Computed values

LAK on r2SCAN geometries predicts that an O atom (bonded to 3 In; 2.87 Å from the defect) at interstitial H (charge -1; as H on metal; nearest metals Ga at 1.7 Å, Zn at 1.8 Å, Ga at 2.9 Å, Zn at 2.9 Å and Ga at 3.2 Å) in amorphous form of InGaZnO4 (remark: such values missed their lab check; a learned potential made the glass; usually not the lowest form at this charge) has an electric quadrupole coupling constant C_Q of the O-17 nucleus of 4.47 MHz.